Computed values

| crystal | symmetry | system | functional | remark | result | measured |
|---|---|---|---|---|---|---|
| ordered In₀.₃₇₅Ga₀.₆₂₅Se₀.₅S₀.₅ | P1, No. 1 | neutral interstitial O (Oᵢ), 32-atom simulation cell, with respect to the elemental phases | HSE06+D3(BJ) | doubtful: it includes the strain energy of another functional's geometry | energy of formation -1.57 eV | - |
| C54 titanium digermanide (110) surface | Fddd, No. 70 | 8.6-Å-thick slab | r2SCAN meta-GGA | - | work function Φ 3.98 eV | - |
| Sn5Te7 | P-3m1 | - | r2SCAN+rVV10 | - | density of electronic states g(E) within roughly 0.4 eV on either side of the Fermi level 0.475 states/eV per atom | - |
| V₅Cr₄Zn (110) surface | P4/mmm, No. 123 | 6.2-Å-thick slab | DFT (PBEsol) | - | density of electronic states g(E) within roughly 0.2 eV on either side of the Fermi level 1.192 states/eV per atom | - |
| β-bismuth iron oxide | - | - | DFT-LDA | not the ground state | magnetization M 0.59 μB/atom | BiFeO3 (perovskite): saturation moment per atom 0.01 μB (in a saturating field, 5 K, weak ferromagnetism of canted antiferromagnet, epitaxial film, SQUID magnetometry) |
| NaTlS₃ | Cm, No. 8 | neutral S-on-Tl antisite defect (S_Tl), supercell size: 30 atoms | DFT (PBEsol) | - | mean outward NN displacement Δr around the defect -0.002 Å; largest atomic shift in the host crystal 1.122 Å | - |
| YSc5AlN7 | Cm | neutral Y-on-Sc antisite (site 4 of 5), 28-atom cell, from the pure elements | MS1 | doubtful: it includes the strain energy of another functional's geometry | energy of formation 0.99 eV | - |
| PtAl3InGa | I212121 | - | MACE-MPA-0 (machine-learned potential) | - | E_f -0.38 eV per atom | - |
| Ca₃HfPd₄ | P4/mmm, No. 123 | Zr at the Hf position (Zr_Hf), 1 of 4 replaced | r2SCAN+SOC | - | energy of substitution 0.01 eV | - |
| Cd₃Zn₃SeTe₅ | P3m1, No. 156 | neutral Te vacancy (V_Te) (site 4 of 5), supercell size: 36 atoms | DFT (PBEsol) | - | calculated width of the largest electronic gap close to E_F 0.373 eV; calculated HOMO-LUMO gap 0.373 eV | - |
| Y2Sc4AlN7 | R-3m | neutral Y vacancy, 42-atom cell | r2SCAN meta-GGA | - | mean outward NN displacement Δr around the defect 0.165 Å; largest atomic shift in the host crystal 0.175 Å | - |
| BaZrN₂ (100) surface | P4/nmm, No. 129 | 4.1-Å-thick slab | r2SCAN meta-GGA | - | electron affinity χ 1.13 eV | - |
| BiAsSe2Te | C2/m | - | rev-vdW-DF2 | - | hole effective mass (harmonic mean over directions) 0.230 m_0 | - |
| YGaGe | P3m1, No. 156 | neutral Y vacancy (V_Y), supercell size: 24 atoms | HSEsol | - | density of electronic states g(E) within roughly 0.4 eV on either side of the Fermi level 0.237 states/eV per atom | - |
| RuNiCuAl₂ (100) surface | I4mm, No. 107 | 7.4-Å-thick slab | HSE06 hybrid DFT | - | density of electronic states g(E) within roughly 0.2 eV on either side of the Fermi level 0.359 states/eV per atom | - |
| D022 NbPd₃ | I4/mmm, No. 139 | Zr at the Pd position (Zr_Pd) (site 1 of 2), 1 of 27 replaced | DFT (PBEsol) | - | density of electronic states g(E) within roughly 0.4 eV on either side of the Fermi level 0.544 states/eV per atom | - |